Compound, Space group, Case, Theory, Remark, Result
Ru₂Si₃WZr₃, "Amm2, orthorhombic", -, PET-OMAD-S (machine-learned potential), -, cell volume per atom 15.8 Å^3/atom
Ge₆PbSn, "Pm, monoclinic", ε_biax = -1% in the (100) plane, GFN1-xTB (tight binding), -, cell volume per atom 26.9 Å^3/atom
O₇TeZr₄, "Pmm2, orthorhombic", -2.4% strain applied along the [010] axis, PET-OMAD-S (machine-learned potential), -, total energy per atom referenced to zero strain 4.416 meV per atom; uniaxial stress (tension positive) -3.990 GPa
HfZrTiN3, P3m1, -, PBE, doubtful: it includes the strain energy of another functional's geometry, formation enthalpy -1.91 eV/atom
Hg₃S₈Zn₅, "P3m1, trigonal", ε_biax = +2% in the (0001) plane, PBE, -, cell volume per atom 23.2 Å^3/atom
AlN₃ScY, "P3m1, trigonal", -0.8% strain applied along the [1-100] axis, PBE, doubtful, electron band mass 0.29 m_e
FeMn, "P4/mmm, tetragonal", -, MACE-MPA-0 (machine-learned potential), -, cell volume per atom 10.8 Å^3/atom
CoFeLa₂Si₂, "P-4m2, tetragonal", -, LAK, doubtful: it includes the strain energy of another functional's geometry, formation enthalpy -0.37 eV/atom
CGe, "P6₃mc, hexagonal", at the lattice parameters of SiC, PBE0, -, "theoretical direct gap E_g,dir 5.716 eV"
Au₂In₂Ni₃, "Cm, monoclinic", -, MACE-MPA-0 (machine-learned potential), -, wavenumber of the lowest-lying optical phonon at the Brillouin zone centre (negative if imaginary) 54.92 cm^-1
YGaAlN3, Cm, -1.5% uniaxial strain along [100], PBE, without LO-TO splitting, highest optical phonon frequency at Γ 706 cm^-1
BrClF₂Pb₂, "P4mm, tetragonal", -3% strain applied along the [100] axis, HSE06, -, "theoretical direct gap E_g,dir 4.109 eV"
InN₂Sc, "R-3m, rhombohedral", -, mBJ, -, directionally averaged hole effective mass (harmonic mean) 0.497 m_e
GeSn, "P6₃mc, hexagonal", -, PET-OMat-S (machine-learned potential), -, wavenumber of the lowest-lying optical phonon at the Brillouin zone centre (negative if imaginary) 28.79 cm^-1
BiO₆RuSc₂, "R3, rhombohedral", ε_biax = +1.5% in the (0001) plane, PBE, -, density of states within about 0.2 eV of the Fermi energy 0.499 states/eV per atom; electron spin polarization in an energy window around E_F -98.97 %; maximum spin magnetic moment on a single atom 0.603 Bohr magnetons; total energy per atom referenced to zero strain 3.835 meV per atom; average of the two in-plane principal stresses (tension taken as positive) 3.267 GPa
CrO₆Sr₂Zr, "P4/mmm, tetragonal", -, PET-OMat-S (machine-learned potential), -, cell volume per atom 13.2 Å^3/atom